DFT results

[BEEF-vdW on rescaled rev-vdW-DF2 geometries] subsurface interstitial S under the W(110) surface, 1.8 S atoms/nm², most stable site 2.15 to 4.3 Å deep (remark: the same calculation in rev-vdW-DF2 missed its lab check on pure metals; metastable, as a structure with a displaced host atom lies over 1 eV lower): S incorporation energy referenced to gaseous H2S minus H2 (negative means exothermic) = 6.34 eV, E_rel with respect to S_ads = 9.34 eV
[RPBE on rescaled rev-vdW-DF2 geometries] subsurface H interstitial in Nb(110), 1.6 H atoms/nm², most stable site 2.15 to 4.3 Å deep: dissociative absorption energy of gaseous H2 per H atom (negative for exothermic uptake) = -0.29 eV
[RPBE on rescaled rev-vdW-DF2 geometries] subsurface Si_i at the Al-terminated γ-TiAl(110) surface, indices of the four-atom cell, 1.5 Si atoms/nm², most stable site up to 2.15 Å deep (remark: the same calculation in rev-vdW-DF2 missed its lab check on pure metals; a whole plane shifted sideways, so it may depend on the slab's size; metastable, as a structure with a displaced host atom lies over 1 eV lower): absorption energy (Si taken from solid Si, negative if exothermic) = 1.86 eV
[BEEF-vdW on rescaled rev-vdW-DF2 geometries] subsurface interstitial C in the TiN(100) slab, 1.4 C atoms/nm², most stable site up to 2.15 Å deep (remark: the same calculation in rev-vdW-DF2 missed its lab check on pure metals; a host atom moved far off its site): absorption energy (C referenced to gas-phase CH4 − 2 H2, negative = exothermic) = 2.65 eV
[BEEF-vdW on rescaled rev-vdW-DF2 geometries] subsurface interstitial N under the Al/Rh-terminated RhAl(110) surface, 1.3 N atoms/nm², most stable site 2.15 to 4.3 Å deep (remark: the same calculation in rev-vdW-DF2 missed its lab check on pure metals): absorption energy of N relative to NH3(g) − 3/2 H2(g) (negative = exothermic) = 3.60 eV, E_rel with respect to N_ads = 2.43 eV
[RPBE on rescaled rev-vdW-DF2 geometries] subsurface Cl interstitial in Ti(0001), 1.9 Cl atoms/nm², most stable site 2.15 to 4.3 Å deep (remark: the same calculation in rev-vdW-DF2 missed its lab check on pure metals; magnetic, but relaxed without spin): energy of absorption per Cl atom from HCl gas, releasing ½ H2 gas (negative for exothermic uptake) = 0.57 eV, E_rel with respect to Cl_ads = 2.99 eV